First-principles data

- breaking of the Si-O bond in Si((CH2)3NH2)(OH)2-OSiH3 by H3PO4 in water (a low-k film or silane monolayer modelled as a cluster), associative pathway, 3 additional explicit waters, etchant concentration 1 mol/L: ωB97M-V/C-PCM//B3LYP-D4 (remark: this method missed its lab check) Gibbs energy barrier at 25 °C (largest rise from the reactants or any minimum reached first) 51.8 kJ/mol, log10 of the Eyring rate per bond in s⁻¹ (25 °C, 1 mol/L of etchant) 3.7
- aqueous cleavage of the Si-O bond of Si(CH3)2-O in the ring Si(CH3)2O(SiH2O) (a cluster model of a low-k organosilicate) by acid hydrolysis with H3O⁺, associative pathway, 3 additional explicit waters, etchant concentration 1 mol/L: LC-ωPBE-D3(BJ)/SMD//B3LYP-D4 (remark: this method missed its lab check; probably too high, as the hydronium must stay beside the bond) Gibbs energy barrier at 25 °C (largest rise from the reactants or any minimum reached first) 52.5 kJ/mol, log10 of the Eyring rate per bond in s⁻¹ (25 °C, 1 mol/L of etchant) 3.6
- InGaZnO4 (amorphous, low density, 5.24 g/cm³), O atom (bonded to 1 Ga and 2 Zn; 3.13 Å from the defect) at interstitial H (charge -1; as a hydroxyl; nearest metals Zn at 2.5 Å, Zn at 2.6 Å, In at 2.8 Å, Ga at 2.9 Å and Zn at 3.1 Å): DFT (r2SCAN) (remark: not checked against measurements; a learned potential made the glass; the structure isn't a minimum in HSE06; metals trap two of the electrons, and in HSE06 such forms are almost never as stable as charge +1; without the cell's charged background, about 0.2 eV higher per unit of positive charge; with the core hole its sign may differ) initial-state O 1s binding-energy shift (relative to its element's mean in the defect-free film) -0.14 eV, initial-state O 1s binding-energy shift (relative to the same atom without the defect) -0.18 eV
- aluminum nitride, Mn-on-Al substitution (Mn(Al)), spin state with total moment 3 μB for defect charge +1 and 4 μB for defect charge 0: HISS (remark: from an extrapolated curve; such barriers missed their lab check, and real ones can be far lower) classical capture barrier from the configuration-coordinate curves (hole capture at charge 0) 0.18 eV